With PET-OMat-S (machine-learned potential), we obtain for SnSi5 [P3m1] an energy of formation of 0.12 eV per atom.
Calculations on orthorhombic B3AlAs4 [Amm2] with r2SCAN yield a volume of 16.0 Å³ per atom.
Calculations on Sr3HfGeO7 [I4mm] with PBEsol yield a mean electron mass of 0.52 electron masses.
Calculations on rhombohedral TaNb2WC4 [R3m] (on the lattice of ZrNb2WC4) with HSE12s yield a density of states within about 0.2 eV of the Fermi level of 0.304 states/eV per atom.